First-principles data

## baddeleyite (zirconia), H_{i}, most favourable atomic arrangement for each defect charge
hybrid DFT (HSE06) results
remark: not checked against measurements
(+1/-1) charge transition level above the VBM at -1.5% hydrostatic volume change: 4.055 eV
(+1/-1) charge transition level above the VBM at +1.5% hydrostatic volume change: 4.016 eV
thermodynamic transition level ε(+1/-1) relative to the valence band maximum under +2% biaxial strain in the (001) plane: 3.967 eV
ε(+1/-1) − E_VBM under [100] uniaxial stress at -1% strain: 4.075 eV
ε(+1/-1) − E_VBM under [100] uniaxial stress at +1% strain: 3.977 eV

## m-hafnium oxide, Ru_{Hf}, most favourable atomic arrangement for each defect charge
hybrid DFT (HSE06) results
remark: the supercell may bias an open shell's anisotropy; not checked against measurements
(0/-1) charge transition level above the VBM at -1.5% hydrostatic volume change: 2.796 eV
(0/-1) charge transition level above the VBM at +1.5% hydrostatic volume change: 2.706 eV
thermodynamic transition level ε(0/-1) relative to the valence band maximum under -2% biaxial strain in the (001) plane: 2.941 eV
thermodynamic transition level ε(0/-1) relative to the valence band maximum under +2% biaxial strain in the (001) plane: 2.594 eV
ε(0/-1) − E_VBM under [100] uniaxial stress at -1% strain: 2.801 eV
ε(0/-1) − E_VBM under [100] uniaxial stress at +1% strain: 2.688 eV

## wurtzite gallium nitride, V_{N}–Mg_{Ga} complex, most favourable atomic arrangement for each defect charge
hybrid DFT (HSE06) results
remark: its two charges lie on unlike sites or axes; not checked against measurements
(+2/0) charge transition level above the VBM at -1.5% hydrostatic volume change: 0.696 eV
(+2/0) charge transition level above the VBM at +1.5% hydrostatic volume change: 0.911 eV
thermodynamic transition level ε(+2/0) relative to the valence band maximum under -2% biaxial strain in the (001) plane: 0.496 eV
thermodynamic transition level ε(+2/0) relative to the valence band maximum under +2% biaxial strain in the (001) plane: 0.959 eV
CTL (+2/0) from the valence band edge at -1% strain, [100] uniaxial loading, most favourable orientation: 0.721 eV
CTL (+2/0) from the valence band edge at +1% strain, [100] uniaxial loading, most favourable orientation: 0.829 eV

## wurtzite beryllium oxide, H_{i}–F_{O} complex, most favourable atomic arrangement for each defect charge
hybrid DFT (HSE06) results
remark: not checked against measurements
(0/-2) charge transition level above the VBM at -1.5% hydrostatic volume change: 8.623 eV
(0/-2) charge transition level above the VBM at +1.5% hydrostatic volume change: 8.465 eV
thermodynamic transition level ε(0/-2) relative to the valence band maximum under -2% biaxial strain in the (001) plane: 8.514 eV
thermodynamic transition level ε(0/-2) relative to the valence band maximum under +2% biaxial strain in the (001) plane: 8.432 eV
CTL (0/-2) from the valence band edge at -1% strain, [100] uniaxial loading, most favourable orientation: 8.563 eV
CTL (0/-2) from the valence band edge at +1% strain, [100] uniaxial loading, most favourable orientation: 8.534 eV

## magnesium oxide (MgO) (Fm-3m), Cu_{Mg}, most favourable atomic arrangement for each defect charge
hybrid DFT (HSE06) results
remark: the supercell may bias an open shell's anisotropy; not checked against measurements
(0/-1) charge transition level above the VBM at -1.5% hydrostatic volume change: 3.871 eV
(0/-1) charge transition level above the VBM at +1.5% hydrostatic volume change: 3.737 eV
charge transition level ε(0/-1) relative to the VBM at -2% biaxial strain in the (001) plane, most favorable defect orientation: 3.990 eV
charge transition level ε(0/-1) relative to the VBM at +2% biaxial strain in the (001) plane, most favorable defect orientation: 3.728 eV
CTL (0/-1) from the valence band edge at -1% strain, [110] uniaxial loading, most favourable orientation: 3.828 eV
CTL (0/-1) from the valence band edge at +1% strain, [110] uniaxial loading, most favourable orientation: 3.750 eV

## β-silicon nitride, Ir_{i}, most favourable atomic arrangement for each defect charge
hybrid DFT (HSE06) results
remark: the supercell may bias an open shell's anisotropy; not checked against measurements
(+1/0) charge transition level above the VBM at -1.5% hydrostatic volume change: 3.156 eV
(+1/0) charge transition level above the VBM at +1.5% hydrostatic volume change: 3.099 eV
thermodynamic transition level ε(+1/0) relative to the valence band maximum under -2% biaxial strain in the (001) plane: 3.106 eV
thermodynamic transition level ε(+1/0) relative to the valence band maximum under +2% biaxial strain in the (001) plane: 3.099 eV
CTL (+1/0) from the valence band edge at -1% strain, [100] uniaxial loading, most favourable orientation: 3.110 eV
CTL (+1/0) from the valence band edge at +1% strain, [100] uniaxial loading, most favourable orientation: 3.118 eV

## diamond cubic silicon, Zn_{Si}–Ga_{Si} complex, most favourable atomic arrangement for each defect charge
hybrid DFT (HSE06) results
(0/-1) charge transition level above the VBM at -1.5% hydrostatic volume change: 0.227 eV
(0/-1) charge transition level above the VBM at +1.5% hydrostatic volume change: 0.238 eV
charge transition level ε(0/-1) relative to the VBM at -2% biaxial strain in the (001) plane, most favorable defect orientation: 0.206 eV
charge transition level ε(0/-1) relative to the VBM at +2% biaxial strain in the (001) plane, most favorable defect orientation: 0.122 eV
CTL (0/-1) from the valence band edge at -1% strain, [110] uniaxial loading, most favourable orientation: 0.156 eV
CTL (0/-1) from the valence band edge at +1% strain, [110] uniaxial loading, most favourable orientation: 0.224 eV

## β-gallium oxide, C_{O}–C_{O} complex, most favourable atomic arrangement for each defect charge
hybrid DFT (HSE06) results
remark: the supercell may bias an open shell's anisotropy; its two charges lie on unlike sites or axes; not checked against measurements
(+1/-1) charge transition level above the VBM at -1.5% hydrostatic volume change: 2.931 eV
(+1/-1) charge transition level above the VBM at +1.5% hydrostatic volume change: 2.910 eV
thermodynamic transition level ε(+1/-1) relative to the valence band maximum under -2% biaxial strain in the (001) plane: 3.118 eV
ε(+1/-1) − E_VBM under [100] uniaxial stress at -1% strain: 2.989 eV
ε(+1/-1) − E_VBM under [100] uniaxial stress at +1% strain: 2.850 eV

## hafnon (hafnium silicate), V_{Hf}, most favourable atomic arrangement for each defect charge
hybrid DFT (HSE06) results
remark: a doubtful state; not checked against measurements
(-2/-4) charge transition level above the VBM at -1.5% hydrostatic volume change: 2.215 eV
(-2/-4) charge transition level above the VBM at +1.5% hydrostatic volume change: 2.075 eV
thermodynamic transition level ε(-2/-4) relative to the valence band maximum under -2% biaxial strain in the (001) plane: 2.256 eV
thermodynamic transition level ε(-2/-4) relative to the valence band maximum under +2% biaxial strain in the (001) plane: 2.057 eV
CTL (-2/-4) from the valence band edge at -1% strain, [100] uniaxial loading, most favourable orientation: 2.197 eV
CTL (-2/-4) from the valence band edge at +1% strain, [100] uniaxial loading, most favourable orientation: 2.148 eV

## 4H-SiC (P63mc), interstitial B, in its lowest form at each charge
hybrid DFT (HSE06) results
remark: not checked against measurements
(+2/+1) charge transition level above the VBM at -1.5% hydrostatic volume change: 1.434 eV
(+2/+1) charge transition level above the VBM at +1.5% hydrostatic volume change: 1.440 eV
thermodynamic transition level ε(+2/+1) relative to the valence band maximum under -2% biaxial strain in the (001) plane: 1.297 eV
thermodynamic transition level ε(+2/+1) relative to the valence band maximum under +2% biaxial strain in the (001) plane: 1.373 eV
ε(+2/+1) − E_VBM under [100] uniaxial stress at -1% strain: 1.359 eV
ε(+2/+1) − E_VBM under [100] uniaxial stress at +1% strain: 1.408 eV

## rutile SnO2 (P42/mnm), Zn on Sn's site, in its lowest form at each charge
hybrid DFT (HSE06) results
remark: the supercell may bias an open shell's anisotropy; not checked against measurements
(-1/-2) charge transition level above the VBM at -1.5% hydrostatic volume change: 1.229 eV
(-1/-2) charge transition level above the VBM at +1.5% hydrostatic volume change: 1.232 eV
thermodynamic transition level ε(-1/-2) relative to the valence band maximum under -2% biaxial strain in the (001) plane: 1.223 eV
thermodynamic transition level ε(-1/-2) relative to the valence band maximum under +2% biaxial strain in the (001) plane: 1.244 eV
ε(-1/-2) − E_VBM under [100] uniaxial stress at -1% strain: 1.231 eV
ε(-1/-2) − E_VBM under [100] uniaxial stress at +1% strain: 1.236 eV

## alpha-Al2O3 (R-3c), vacancy of Al, in its lowest form at each charge
hybrid DFT (HSE06) results
remark: the supercell may bias an open shell's anisotropy; not checked against measurements
(-1/-2) charge transition level above the VBM at -1.5% hydrostatic volume change: 1.640 eV
(-1/-2) charge transition level above the VBM at +1.5% hydrostatic volume change: 1.620 eV
thermodynamic transition level ε(-1/-2) relative to the valence band maximum under -2% biaxial strain in the (001) plane: 1.573 eV
thermodynamic transition level ε(-1/-2) relative to the valence band maximum under +2% biaxial strain in the (001) plane: 1.504 eV
CTL (-1/-2) from the valence band edge at -1% strain, [100] uniaxial loading, most favourable orientation: 1.618 eV
CTL (-1/-2) from the valence band edge at +1% strain, [100] uniaxial loading, most favourable orientation: 1.610 eV

## A-type lanthanum oxide, Ni_{La}, most favourable atomic arrangement for each defect charge
hybrid DFT (HSE06) results
remark: the supercell may bias an open shell's anisotropy; not checked against measurements
(-1/-2) charge transition level above the VBM at -1.5% hydrostatic volume change: 3.648 eV
(-1/-2) charge transition level above the VBM at +1.5% hydrostatic volume change: 3.515 eV
thermodynamic transition level ε(-1/-2) relative to the valence band maximum under -2% biaxial strain in the (001) plane: 3.970 eV
thermodynamic transition level ε(-1/-2) relative to the valence band maximum under +2% biaxial strain in the (001) plane: 3.075 eV
CTL (-1/-2) from the valence band edge at -1% strain, [100] uniaxial loading, most favourable orientation: 3.586 eV
CTL (-1/-2) from the valence band edge at +1% strain, [100] uniaxial loading, most favourable orientation: 3.529 eV

## wurtzite AlN (P63mc), Hf on Al's site next to a vacancy of Al, in its lowest form at each charge
hybrid DFT (HSE06) results
remark: not checked against measurements
(0/-1) charge transition level above the VBM at -1.5% hydrostatic volume change: 1.992 eV
(0/-1) charge transition level above the VBM at +1.5% hydrostatic volume change: 1.996 eV
thermodynamic transition level ε(0/-1) relative to the valence band maximum under -2% biaxial strain in the (001) plane: 2.246 eV
thermodynamic transition level ε(0/-1) relative to the valence band maximum under +2% biaxial strain in the (001) plane: 1.755 eV
CTL (0/-1) from the valence band edge at -1% strain, [100] uniaxial loading, most favourable orientation: 2.033 eV
CTL (0/-1) from the valence band edge at +1% strain, [100] uniaxial loading, most favourable orientation: 1.948 eV

## 3C-gallium phosphide, H_{i}–V_{P} complex, most favourable atomic arrangement for each defect charge
hybrid DFT (HSE06) results
remark: not checked against measurements
(0/-1) charge transition level above the VBM at -1.5% hydrostatic volume change: 1.638 eV
(0/-1) charge transition level above the VBM at +1.5% hydrostatic volume change: 1.615 eV
charge transition level ε(0/-1) relative to the VBM at -2% biaxial strain in the (001) plane, most favorable defect orientation: 1.660 eV
charge transition level ε(0/-1) relative to the VBM at +2% biaxial strain in the (001) plane, most favorable defect orientation: 1.509 eV
CTL (0/-1) from the valence band edge at -1% strain, [110] uniaxial loading, most favourable orientation: 1.544 eV
CTL (0/-1) from the valence band edge at +1% strain, [110] uniaxial loading, most favourable orientation: 1.586 eV

## InGaZnO4 (P2/m), Sn on In's site next to a vacancy of Ga, with its cations ordered, in its lowest form at each charge
hybrid DFT (HSE06) results
remark: the supercell may bias an open shell's anisotropy; its two charges lie on unlike sites or axes; not checked against measurements
(-1/-2) charge transition level above the VBM at -1.5% hydrostatic volume change: 1.339 eV
(-1/-2) charge transition level above the VBM at +1.5% hydrostatic volume change: 1.360 eV
thermodynamic transition level ε(-1/-2) relative to the valence band maximum under -2% biaxial strain in the (001) plane: 1.487 eV
thermodynamic transition level ε(-1/-2) relative to the valence band maximum under +2% biaxial strain in the (001) plane: 1.197 eV
ε(-1/-2) − E_VBM under [100] uniaxial stress at -1% strain: 1.357 eV
ε(-1/-2) − E_VBM under [100] uniaxial stress at +1% strain: 1.341 eV

## cubic Sc2O3 (Ia-3), vacancy of O next to a vacancy of O, in its lowest form at each charge
hybrid DFT (HSE06) results
remark: the supercell may bias an open shell's anisotropy; not checked against measurements
(0/-1) charge transition level above the VBM at -1.5% hydrostatic volume change: 5.296 eV
(0/-1) charge transition level above the VBM at +1.5% hydrostatic volume change: 5.244 eV
charge transition level ε(0/-1) relative to the VBM at -2% biaxial strain in the (001) plane, most favorable defect orientation: 5.229 eV
charge transition level ε(0/-1) relative to the VBM at +2% biaxial strain in the (001) plane, most favorable defect orientation: 5.117 eV
CTL (0/-1) from the valence band edge at -1% strain, [110] uniaxial loading, most favourable orientation: 5.252 eV
CTL (0/-1) from the valence band edge at +1% strain, [110] uniaxial loading, most favourable orientation: 5.234 eV

## carbon (C) (Fd-3m), Al_{C}, most favourable atomic arrangement for each defect charge
hybrid DFT (HSE06) results
(+1/0) charge transition level above the VBM at -1.5% hydrostatic volume change: 0.047 eV
(+1/0) charge transition level above the VBM at +1.5% hydrostatic volume change: 0.047 eV
CTL (+1/0) from the valence band edge at +1% strain, [110] uniaxial loading, most favourable orientation: 0.007 eV

## ordered Hf0.5Zr0.5O2 (Pc), N_{O}–C_{O} complex, chemically ordered alloy, most stable configuration at every charge state
hybrid DFT (HSE06) results
remark: the supercell may bias an open shell's anisotropy; not checked against measurements
(+1/0) charge transition level above the VBM at -1.5% hydrostatic volume change: 3.552 eV
(+1/0) charge transition level above the VBM at +1.5% hydrostatic volume change: 3.650 eV
thermodynamic transition level ε(+1/0) relative to the valence band maximum under -2% biaxial strain in the (001) plane: 3.642 eV
thermodynamic transition level ε(+1/0) relative to the valence band maximum under +2% biaxial strain in the (001) plane: 3.610 eV
ε(+1/0) − E_VBM under [100] uniaxial stress at -1% strain: 3.586 eV
ε(+1/0) − E_VBM under [100] uniaxial stress at +1% strain: 3.610 eV

## anatase (titanium dioxide), Cr_{Ti}, most favourable atomic arrangement for each defect charge
hybrid DFT (HSE06) results
remark: the supercell may bias an open shell's anisotropy; not checked against measurements
(+1/0) charge transition level above the VBM at -1.5% hydrostatic volume change: 1.218 eV
thermodynamic transition level ε(+1/0) relative to the valence band maximum under -2% biaxial strain in the (001) plane: 1.382 eV
CTL (+1/0) from the valence band edge at -1% strain, [100] uniaxial loading, most favourable orientation: 1.258 eV

## alpha-quartz silica (P3_221), Pd_{Si}, most favourable atomic arrangement for each defect charge
hybrid DFT (HSE06) results
remark: the spin is unsure; the supercell may bias an open shell's anisotropy; not checked against measurements
(0/-1) charge transition level above the VBM at -1.5% hydrostatic volume change: 2.745 eV
(0/-1) charge transition level above the VBM at +1.5% hydrostatic volume change: 2.643 eV
thermodynamic transition level ε(0/-1) relative to the valence band maximum under -2% biaxial strain in the (001) plane: 2.920 eV
thermodynamic transition level ε(0/-1) relative to the valence band maximum under +2% biaxial strain in the (001) plane: 2.494 eV
CTL (0/-1) from the valence band edge at -1% strain, [100] uniaxial loading, most favourable orientation: 2.755 eV
CTL (0/-1) from the valence band edge at +1% strain, [100] uniaxial loading, most favourable orientation: 2.668 eV

## cubic yttrium oxide (Ia-3), H_{i}, most favourable atomic arrangement for each defect charge
hybrid DFT (HSE06) results
remark: not checked against measurements
(+1/-1) charge transition level above the VBM at -1.5% hydrostatic volume change: 3.497 eV
(+1/-1) charge transition level above the VBM at +1.5% hydrostatic volume change: 3.484 eV
charge transition level ε(+1/-1) relative to the VBM at -2% biaxial strain in the (001) plane, most favorable defect orientation: 3.523 eV
charge transition level ε(+1/-1) relative to the VBM at +2% biaxial strain in the (001) plane, most favorable defect orientation: 3.457 eV
CTL (+1/-1) from the valence band edge at -1% strain, [110] uniaxial loading, most favourable orientation: 3.497 eV
CTL (+1/-1) from the valence band edge at +1% strain, [110] uniaxial loading, most favourable orientation: 3.487 eV

## diamond-cubic germanium (Fd-3m), Ge_{i}, most favourable atomic arrangement for each defect charge
hybrid DFT (HSE06) results
(+2/0) charge transition level above the VBM at -1.5% hydrostatic volume change: 0.297 eV
(+2/0) charge transition level above the VBM at +1.5% hydrostatic volume change: 0.301 eV
charge transition level ε(+2/0) relative to the VBM at -2% biaxial strain in the (001) plane, most favorable defect orientation: 0.177 eV
charge transition level ε(+2/0) relative to the VBM at +2% biaxial strain in the (001) plane, most favorable defect orientation: 0.094 eV
CTL (+2/0) from the valence band edge at -1% strain, [110] uniaxial loading, most favourable orientation: 0.217 eV
CTL (+2/0) from the valence band edge at +1% strain, [110] uniaxial loading, most favourable orientation: 0.231 eV

## wurtzite ZnO (P63mc), N on O's site next to N on O's site, in its lowest form at each charge
hybrid DFT (HSE06) results
remark: the pair may not be bound; its two charges lie on unlike sites or axes; not checked against measurements
(-1/-2) charge transition level above the VBM at -1.5% hydrostatic volume change: 2.316 eV
(-1/-2) charge transition level above the VBM at +1.5% hydrostatic volume change: 2.271 eV
thermodynamic transition level ε(-1/-2) relative to the valence band maximum under -2% biaxial strain in the (001) plane: 2.258 eV
thermodynamic transition level ε(-1/-2) relative to the valence band maximum under +2% biaxial strain in the (001) plane: 2.316 eV
CTL (-1/-2) from the valence band edge at -1% strain, [100] uniaxial loading, most favourable orientation: 2.273 eV
CTL (-1/-2) from the valence band edge at +1% strain, [100] uniaxial loading, most favourable orientation: 2.282 eV